| compound | case | method | remark | mean Bader charge on the bonded Si neighbors before the kick [e] |
|---|---|---|---|---|
| initially clean Si(100)-p(2×2) (asymmetric dimers) with 6.8 HF/nm² added | recoil ejection of H from the surface, PKA: H with 1 H–Si bond to the surface, depth from topmost atom: 1.88 Å, direction: outward normal, cell: 1.18 nm², temperature: 0 K | r2SCAN meta-GGA | Bader's method divides the host's own bonds unreliably | 0.71 |